Simulation summary

Compound  Space group  System  Method  Remark  Result
2H-phase MoS₂ (P63/mmc) with 2.08% Sb-for-S substitution (dopant concentration 7.7×10²⁰ cm⁻³)  -  non-SOC calculation, bulk layered phase, ordered array of charge-neutral dopants, undoped lattice constants from r2SCAN+rVV10  r2SCAN on r2SCAN+rVV10 geometries  not checked against measurements  Fermi level position below the valence band maximum 0.344 eV; conduction band edge energy measured from the Fermi level 1.302 eV
amorphous SiO₂ with a surface Si-CH₃ density of 4.1 nm⁻²  -  etch step (*O)2Si(CH3)2 + H2O(g) → (*O)2Si(CH3)(OH) + CH4(g) (H2O replacing CH3), cleavage of the 1.85 Å bond of the Si initially coordinated by O at 1.64 and 1.65 Å and C at 1.84 and 1.85 Å, cell area 1.45 nm²  HSE06-D3(BJ)//r2SCAN+rVV10 with a ωB97M-V cluster correction  r2SCAN+rVV10 missed its lab check on barriers; may include the release of crowding strain; one patch of a glass that a learned potential made; one site of one small amorphous model  Ea (from the adsorbed state) 2.43 eV
bare Mo(110)  -  Pt atom (bonded to 4 C, and to 4 Mo of the surface) of intact adsorbed Pt(MeCp)Me3, coverage 0.89 per nm²  r2SCAN on r2SCAN+rVV10 geometries  partly dissociated, with a bond stretched by over 18%  Bader atomic charge q(Pt) in the electronic ground state -0.02 e; Bader charge on core-ionised Pt, counting the hole's positive charge 0.02 e; ΔN_Bader of the adsorbate (core-hole state minus ground state, overestimates charge transfer) 0.77
HfO₂  P2₁/c  cleavage along the (101) plane, baddeleyite cell, a < b < c, β = 100°, O/O-terminated cleavage through a 1.10 Å interlayer gap  r²SCAN  -  unrelaxed E_sep (opening δ = 0.15 Å) 0.189 J m-2; unrelaxed E_sep (opening δ = 0.3 Å) 0.628 J m-2; unrelaxed E_sep (opening δ = 0.45 Å) 1.176 J m-2; unrelaxed E_sep (opening δ = 0.51 Å) 1.406 J m-2; unrelaxed E_sep (opening δ = 0.6 Å) 1.749 J m-2; unrelaxed E_sep (opening δ = 0.8 Å) 2.473 J m-2
beta-YF₃  -  point defect Br_F, site 4c, coordination 3 Y + 8 F, d_mean = 2.63 Å  r²SCAN  -  shortest Br–F separation, defect charge +4 1.83 Å; displacement of Br from the lattice site in charge state +4 1.24 Å; shortest Br–F separation, defect charge +2 1.96 Å; displacement of Br from the lattice site in charge state +2 0.63 Å; shortest Br–Y separation, defect charge -3 2.67 Å; displacement of Br from the lattice site in charge state -3 0.31 Å
amorphous In-Zn oxide (In:Zn = 1:5)  -  Zn atom (bonded to 4 O; 3.64 Å from the defect) at an O vacancy holding one H (charge -1; as H on metal; the missing O was bonded to 1 In and 3 Zn; nearest metals Zn at 1.7 Å, Zn at 1.9 Å, In at 2.1 Å, Zn at 2.6 Å and Zn at 2.9 Å)  r²SCAN  such values missed their lab check; a learned potential made the glass; it may ionize in a larger cell; metals trap two of the electrons, and in HSE06 such forms are almost never as stable as charge +1  ⁶⁷Zn NMR quadrupolar coupling parameter C_Q 27.6 MHz; quadrupolar asymmetry parameter ηQ 0.47
CH₃CH₂O on CO/Ir(111) at a precoverage of 7.8 CO/nm²  -  1.03 nm² surface supercell  rev-vdW-DF2  this method missed its lab check on clean surfaces  formation energy (gas-phase references: CH₄, H₂O, H₂) 1.69 eV; shift in adsorption energy vs. the clean surface (positive if weaker) 0.21 eV
hydroxylated h-La₂O₃(0001) with 10.0 OH nm⁻²  -  surface O atom (bonded to 3 La, and to Zr of the adsorbate; 0.9 Å below the adsorbate-free surface's top heavy atom) beside the adsorbed product of the step O-H* + ZrCl4 → O-ZrCl3* + HCl, 0.83 nm⁻² coverage  r2SCAN on r2SCAN+rVV10 geometries  one of several forms of this termination; the surface is metastable, as it has a lower form; the product may have lower forms  Bader atomic charge q(O) in the electronic ground state -1.29 e
ZrO₂  Pca2₁  polar orthorhombic, axes b < c < a, uniaxial tension along [010], other stresses relaxed  RPBE  the same calculation in r2SCAN missed its lab check; the crystal gives way abruptly  ideal tensile strength σ_ideal at the first Cauchy stress maximum 28.6 GPa
Ga segregated at the Σ3 (112)[1-10] symmetric tilt grain boundary in fcc Al  -  most compressed Al substitutional site, solute coverage 1/0.78 nm⁻²  r²SCAN  this method missed its lab check  solute segregation energy, referenced to a substitutional site in bulk Al (negative values favour segregation) -0.10 eV
gaseous P(NH2)(OtBu)2  -  name: aminobis(tert-butoxy)phosphine  binary-encounter-Bethe (BEB) theory on Hartree-Fock orbitals with an ωB97M-V threshold  not checked against measurements  total EI cross section (70 eV) 28.8 Å²; total EI cross section (100 eV) 28.4 Å²; total EI cross section (200 eV) 22.9 Å²; total EI cross section (500 eV) 13.6 Å²; total EI cross section (1000 eV) 8.28 Å²
Nb_3 on clean InP(110)  -  minimum-energy geometry found, adsorbate–surface reaction allowed  GGA-PBEsol  the same calculation in r2SCAN+rVV10 missed its lab check; an atom lies within the surface; it reacts with the surface, and a lower structure may well be missing; the program warned about an electronic state  cluster binding energy per atom with respect to atoms in vacuum (> 0 if bound) 7.13 eV